DFT results

crystal  case  functional  remark  result
Si,Ce-codoped polar orthorhombic Hf₀.₅Zr₀.₅O₂ (Pca2₁) with 3.12% Si and 3.12% Ce on the cation sites  no applied stress, random alloy modelled by one Hf₁₅Zr₁₅SiCeO₆₄ SQS, single-domain, axis convention: 1 the longest axis, 3 parallel to P on the fluorite-referenced branch  r2SCAN+rVV10  not checked against measurements  elastic constant C44 89 GPa; elastic constant C55 89 GPa; elastic constant C66 124 GPa
AP-stacked bilayer CdBr₂ along the sliding path from AbC AcB to AbC BaC  atomic planes listed from the bottom, A/B/C for anions and a/b/c for cations  optB86b-vdW  the same calculation in r2SCAN+rVV10 missed its lab check; sensitive to the choice of valence shells  width of a shear domain wall (Frenkel-Kontorova model) 2.80 nm